Q: What does DFT (PBEsol) give for CV2 (P-3m1) (+2.25% equibiaxial strain in (0001)) (remark: without LO-TO splitting)?
A: The highest optical phonon frequency at Γ is 675 cm-1.

Task: estimate the DFT (PBEsol) result for InAl2P3 (P3m1).
Answer: incompressibility 79 GPa

Task: estimate the r2SCAN meta-GGA result for AlBNP (P3m1).
Answer: elastic stiffness coefficient c33 408.5 GPa, elastic stiffness coefficient c44 90.21 GPa, Poisson's ratio from the Hill-averaged bulk and shear moduli 0.210, polycrystalline longitudinal sound velocity 10.75 km/s, speed of sound (shear waves, polycrystal) 6.517 km/s and elastic-constant Debye temperature TD 951.4 K

Task: estimate the DFT (PBE) result for NiCuAl2 (P4/mmm).
Answer: N(E) within ~0.2 eV of EF 0.226 states/eV per atom, ⟨vF⟩ 9.264 10⁵ m/s, G_VRH 62.09 GPa, Young's modulus (Voigt–Reuss–Hill average) 162.0 GPa, elastic stiffness coefficient c11 183.0 GPa and elastic stiffness coefficient c12 117.2 GPa